trigonal CdCuNaS2 (P3m1), at a pressure of 6 GPa | r2SCAN | m_e*: 0.21 m0
triclinic C4Br4S3 (P-1), at the lattice parameters of C4Cl4S3 | HISS+SOC | m_e*: 1.46 m0
tetragonal magnesium orthogermanate (Mg2GeO4) (I4/mmm), at a pressure of 16 GPa | mTASK | m_e*: 0.38 m0
Mg4Ge3Se5Te2 (R3m), -3% biaxial strain in the (0001) plane, other dimensions held | mBEEF | m_e*: 0.26 m0
RbCdCl2Br (P4/mmm) | TASK | m_e*: 0.27 m0
tetragonal Ga2AgPSe2 (I-4m2) | TASK | m_e*: 0.15 m0
orthorhombic Sr3BaO3 (Imm2), (001) biaxial strain, ε = -0.5% | PBEsol (remark: doubtful: the gap is so narrow that the bands may be inverted) | m_e*: 0.26 m0
InGaMgO4 (R3m), -1.6% biaxial strain in the (0001) plane | optB88-vdW | m_e*: 0.24 m0
As2SSe2 (C2/m) | MN12-SX | m_e*: 0.20 m0
orthorhombic indium(II) oxide (InO) (Immm) | PBEsol | m_e*: 0.10 m0
rhombohedral Hg4PbMg2S7 (R3m) | LDA | m_e*: 0.09 m0
AgC6F5 (Cmcm), +2.25% shear strain between [001] and [100] | rev-vdW-DF2 | m_e*: 1.44 m0
orthorhombic HfSi2O6 (C222) | r2SCAN | m_e*: 0.56 m0
monoclinic PtTiZr2S8 (P2/m), +1.2% [010] uniaxial strain | rev-vdW-DF2 (remark: doubtful: the gap is so narrow that the bands may be inverted) | m_e*: 1.31 m0
rhombohedral CdPb3S2Se2 (R3m), (11-20) biaxial strain, ε = -0.75% | PBEsol (remark: doubtful) | m_e*: 0.14 m0
triclinic C14H12Br4 (P-1) | HSE06+D3 | m_e*: 1.10 m0
monoclinic AlScN2 (C2/m) | r2SCAN | m_e*: 0.38 m0
HP1-SiS2 (P21/c), -3.6% uniaxial strain along [001], other dimensions held | BEEF-vdW (remark: doubtful) | m_e*: 0.86 m0
rhombohedral SnAl2SrO6 (R32) | PBEsol | m_e*: 0.26 m0
trigonal PtCs2TeO6 (P-3m1) | r2SCAN-L | m_e*: 4.31 m0
trigonal Al2In2STe3 (P3m1), (0001) biaxial strain, ε = +1% | N12 | m_e*: 0.17 m0
β-beryllia, (100) biaxial strain, ε = +1% | mBEEF | m_e*: 0.58 m0
orthorhombic AuS2Cl (C222_1), +1% axial strain along [100] at fixed cross-section | r2SCAN+D3(BJ) (remark: doubtful) | m_e*: 0.85 m0
rhombohedral CuRbCs4Sb2 (R-3m), -1% [1-100] uniaxial strain | PBEsol | m_e*: 0.20 m0